DFT results

formula & space group & theory & refractive index anisotropy (Δn) & refr. index & lab value \\
\hline
Be(N₃)Cl & Pmma & r2SCAN, of the electrons alone, at long wavelengths & 0.236 & 1.727 & - \\
tin(IV) oxide (SnO₂) & Pnma & r2SCAN, of the electrons alone & 0.190 & 1.962 & SnO2 (cassiterite, P42/mnm): size of the birefringence 0.0973 (at 578 nm, 289 K); SnO2 (tetragonal, P42/mnm): refractive index 1.996 (at 589 nm) \\
ZnIn2Br4 & P21 & r2SCAN, of the electrons alone, at long wavelengths & 0.132 & 2.162 & - \\
bismuth(III) bromide (BiBr₃) & R3̄ & r2SCAN, of the electrons alone, at long wavelengths & 0.244 & 2.145 & - \\